First-principles data

C6H12N2O4Pd (space group P-1) by r2SCAN+rVV10 => computed energy gap 3.30 eV
trigonal ZnPuCl6 (space group P-31m, No. 162) by r2SCAN+rVV10 => average volume of zinc atoms by Bader partitioning 10.2 Å³, average volume of plutonium atoms by Bader partitioning 18.2 Å³, average volume of chlorine atoms by Bader partitioning 30.9 Å³
triclinic Rb2NpPuBr8 (space group P-1, No. 2) by r2SCAN+rVV10 => shortest Pu–Br bond length 2.81 angstrom, shortest Np–Br bond length 2.82 angstrom, shortest Rb–Br bond length 3.33 angstrom
tetragonal MgPt5Sb (space group P4/mmm, No. 123) by r2SCAN => average imaginary part of the interband relative permittivity (800–2500 nm) 40
orthorhombic Sr2MgCu2 (space group Immm, No. 71) by r2SCAN => formation enthalpy -0.02 eV atom⁻¹
tetragonal Ba2Mg4In3Sn (space group P-4m2, No. 115) by r2SCAN => σ_abs/V for a small spherical nanoparticle in water at λ = 400–700 nm 17 μm²/μm³, σ_abs/V for a small spherical nanoparticle in water at λ = 700–1350 nm 8.4 μm²/μm³
tetragonal MgZrMo (space group P4/nmm, No. 129) by r2SCAN => formation enthalpy 0.01 eV atom⁻¹
tetragonal Sr2AuGa7 (space group P4mm, No. 99) by r2SCAN => Au 5d orbital occupancy per atom 9.6, occupied Au 5d band centre relative to E_F -5.20 eV, Ga 4s orbital occupancy per atom 1.1, occupied Ga 4s band centre relative to E_F -6.40 eV, Ga 4p orbital occupancy per atom 2.3, occupied Ga 4p band centre relative to E_F -3.30 eV
triclinic SrIrO3 (space group P-1, No. 2) by HSE06 => largest sphere-integrated Ir moment magnitude 0.75 Bohr magnetons, largest sphere-integrated O moment magnitude 0.17 Bohr magnetons
tetragonal Cs2RuBr5Cl (space group I4mm, No. 107) by r2SCAN+rVV10 => electron effective mass m* 21.00 m_0
cubic Y4ZnSe3 (space group Pm-3m, No. 221) by r2SCAN => real permittivity ε′ at 633 nm -0.96, imaginary dielectric function ε_2(633 nm) 6.0
hexagonal Ni2HfSi (space group P6_3/mmc, No. 194) by r2SCAN => μ_Ni 0.07 Bohr magnetons
Ca2LuTaO6 (space group P21/c) by r2SCAN => shortest Ta–O bond length 1.99 angstrom, shortest Lu–O bond length 2.19 angstrom, shortest Ca–O bond length 2.32 angstrom
orthorhombic CaMg2In (space group Pmmn, No. 59) by r2SCAN => reflectance at 450 nm 66 %, reflectance at 550 nm 67 %, reflectance at 633 nm 66 %, reflectance at 650 nm 66 %
orthorhombic Fr2AgCoF6 (space group Immm, No. 71) by r2SCAN+U => largest on-site spin moment (sphere-integrated) 3.12 Bohr magnetons
orthorhombic SrGa4Se7 (space group Pmn2_1, No. 31) by r2SCAN+rVV10 => V_zz(Sr) -2.88 ×10²¹ V/m², asymmetry parameter η of the Sr EFG tensor 0.04, unsigned quadrupole coupling constant (QCC) of Sr 21.2 MHz, highest Sr NQR frequency 3.54 MHz